Relaxed structures from a DFT study of the gas-phase oxidative addition Rh(Me-amd)(CO) + PH3 → RhH(Me-amd)(PH2)(CO); Me-amd: N,N'-dimethylacetamidinate

They can include metastable forms and fragments. Learned potentials proposed many of the starting structures.

A free molecule (5 C, 12 H, 2 N, 1 O, 1 P and 1 Rh atoms, singlet), relaxed in ωB97X-D3(BJ):
22
pbc="F F F"
Rh 1.125 0.583 -0.682
C -0.618 1.997 1.697
H -0.945 1.749 2.722
H 0.092 2.833 1.775
H -1.5 2.355 1.134
N 0.041 0.877 1.064
C -0.574 -0.29 0.878
C -1.917 -0.628 1.462
H -1.974 -0.299 2.509
H -2.705 -0.098 0.903
H -2.122 -1.704 1.414
N 0.128 -1.072 0.066
C -0.388 -2.301 -0.492
H -0.669 -3.02 0.296
H -1.265 -2.145 -1.148
H 0.399 -2.776 -1.095
C 1.809 2.269 -1.067
O 2.213 3.31 -1.311
H 1.146 0.239 -2.242
P 2.681 -0.524 -1.992
H 2.033 -1.557 -2.723
H 3.01 0.203 -3.168

The reactants' complex (5 C, 12 H, 2 N, 1 O, 1 P and 1 Rh atoms, singlet), relaxed in ωB97X-D3(BJ):
22
pbc="F F F"
Rh 0.352 -1.276 -0.521
C 0.499 0.496 2.221
H 1.109 -0.252 2.751
H 0.855 1.49 2.548
H -0.546 0.381 2.568
N 0.651 0.308 0.798
C 0.084 1.138 -0.081
C -0.582 2.43 0.306
H -1.552 2.218 0.782
H -0.757 3.073 -0.566
H 0.033 2.978 1.034
N 0.136 0.643 -1.31
C -0.588 1.219 -2.42
H -1.686 1.185 -2.286
H -0.347 0.653 -3.331
H -0.296 2.268 -2.6
C -0.004 -2.404 -1.929
O -0.239 -3.112 -2.803
P 0.645 -2.976 0.86
H 0.29 -4.3 0.525
H -0.003 -2.914 2.114
H 1.948 -3.247 1.34
